Simulation summary

* AgScTe$_2$ (R3m): rev-vdW-DF2 formation energy -0.8 eV per atom